Calculations on a Ge-on-As substitution in GaAs (I$\bar{4}$m2, #119) (under +1% of biaxial strain in the (001) plane, 6.25% Ge) with PBE yield a lattice parameter a of 4.119 Å, a c of 5.717 Å, an average nearest-neighbor distance at the 4-coordinate dopant site of 2.468 Å and a ΔV/V (per-atom volumes) of -0.026 %. With LDA, we obtain for MgZnO2 (P3m1) (under +1.5% of biaxial strain in the (0001) plane) a lattice parameter a of 3.280 Å and a c of 4.966 Å. Calculations on HfTi$_{4}$C$_{2}$N$_{3}$ (Cm, #8) with PBE yield a lattice parameter a of 10.22 Å, a b of 3.082 Å and a c of 7.540 Å. With PBE, we obtain for Cd$_{4}$Se$_{3}$S (P$\bar{4}$3m, #215) a lattice parameter a of 6.134 Å. Calculations on a Ta-on-Nb substitution (site 1 of 3) in Hf$_{2}$Nb$_{3}$WN$_{6}$ (P3m1, #156) (16.7% Ta) with PBE yield a lattice parameter a of 3.010 Å, a c of 16.78 Å, an average nearest-neighbor distance at the 6-coordinate dopant site of 2.199 Å and a ΔV/V (per-atom volumes) of -0.019 %. With r2SCAN, we obtain for Mg$_{4}$ZnO$_{5}$ (C2/m, #12) a lattice parameter a of 9.875 Å, a b of 2.981 Å and a c of 7.293 Å. Calculations on a Mg-on-In substitution in zinc-blende InAs (F$\bar{4}$3m, #216) (25% Mg) with PBE yield a lattice parameter a of 6.135 Å, an average nearest-neighbor distance at the 4-coordinate dopant site of 2.625 Å and a ΔV/V (per-atom volumes) of -1.853 %. Calculations on V3Si4As2 (C222) with PBEsol yield a lattice parameter a of 4.607 Å, a b of 7.974 Å, a c of 6.451 Å, a density ρ of 5.816 g/cm³, a ⟨d$_{NN}$⟩ of 2.480 Å and a shortest interatomic distance d$_{min}$ of 2.427 Å.